Simulation summary

Within HSE06 + a hydrogenic model with r2SCAN's band mass, Ge replacing Y (GeY) in monoclinic YAl$_{3}$N$_{4}$ [Cm, monoclinic] (an ordered alloy) (remark: the host's gap may be too narrow; this method missed its lab check) is found to have an E(+/0) - E$_{VBM}$ of 3.70 eV and an E$_{CBM}$ - E(+/0) of 0.04 eV.